Computed values

1. Cu2O (Pn-3m), Cl on O's site next to interstitial H, charge -2, atom: Cu with 1 H at 1.76 Å, 1 O at 2.04 Å and 4 Cu at 2.45 to 2.64 Å, 1.4 Å from the defect: HSE06 ΔSCF on r2SCAN geometries (remark: such values missed their lab check, which had only other elements) Cu 2p BE shift vs. pristine crystal -0.99 eV
2. α-alumina (R3̄c, rhombohedral), C–Cu complex (C_O–Cuᵢ), charge -1, atom: Cu with 1 C at 1.89 Å, 5 O at 2.02 to 2.32 Å and 2 Al at 2.16 to 2.21 Å, part of the defect: HSE06 ΔSCF on r2SCAN geometries (remark: such values missed their lab check, which had only other elements) ΔEB(Cu 2p) relative to Cu_Al (q = -2) 1.58 eV